First-principles data

Formula & System & Functional & Remark & Initial-state In 1s core-level shift (CLS) from the mean In binding energy in the defect-free film [eV] & Initial-state ΔBE(In 1s) vs. the same atom without the defect [eV] \\
\hline
a-In-Zn-O (cation ratio In:Zn = 2:1) & In atom (bonded to 6 O; 2.88 Å from the defect) at interstitial H (charge +1; as a hydroxyl; nearest metals Zn at 2.4 Å, In at 2.6 Å, Zn at 2.8 Å, In at 2.9 Å and In at 2.9 Å) & DFT (r2SCAN) & not checked against measurements; a learned potential made the glass; without the cell's charged background, about 0.2 eV higher per unit of positive charge; with the core hole its sign may differ & -0.12 & 0.15 \\